Calculations on the (110) surface of RuNi3Al4 (space group P4/mmm) (thickness t = 4.2 Å) with r2SCAN meta-GGA yield a D(E) averaged from about 0.2 eV below to about 0.2 eV above EF of 0.651 states/eV per atom.
With optB86b-vdW, we obtain for Ir replacing Cd in Cu2CdSnTe4 (space group I-42m) (1 of 4 replaced) (remark: doubtful) a total magnetic moment per cell of 0.005 μ_B and a largest single-site spin moment (m_max) of 0.001 μ_B.
Calculations on SrCa3MgIn3 (space group R3m) with r2SCAN meta-GGA yield an isotropic aggregate VS of 2.294 km s⁻¹ and a ΘD (elastic) of 243.7 K.
Calculations on the neutral Zn vacancy (site 1 of 5) in CdZn5S5Se (space group Cm) (36-atom supercell, referenced to the pure elements) with PET-OMat-S+D3(BJ) (machine-learned potential) yield an energy of formation of 3.45 eV.
With r2SCAN meta-GGA, we obtain for FrVTe2 (space group C2/c) an atomic volume of 43.0 Å³/atom.
Calculations on Sb replacing S (next to 2 Hg and 2 Zn) in HgZn2S3 (space group Cm) (1 of 15 replaced) with GAM yield a total magnetic moment per cell of 0.999 μ_B and a largest single-site spin moment (m_max) of 0.187 μ_B.
With PET-OMat-S (machine-learned potential), we obtain for the (100) surface of Co3Pt3Ni2 (space group Immm) (thickness t = 9.1 Å) a surface energy of 2.24 J m⁻².
With DFT (PBEsol), we obtain for the (10-10) surface of CaBi (space group P6_3/mmc) (thickness t = 12.6 Å) a theoretical band gap of 0.00 eV.